Simulation summary

compound & space group & theory & remark & result \\
\hline
vanadium chromium germanide (V6CrGe) & Pm-3 & MACE-MPA-0 (machine-learned potential) & - & wavenumber of the lowest-lying optical phonon at the Brillouin zone centre (negative if imaginary) 113.9 cm^-1 \\
InAlPSb & P3m1 & PBEsol & without LO-TO splitting & maximum zone-center phonon frequency (no LO-TO splitting) 339 cm^-1 \\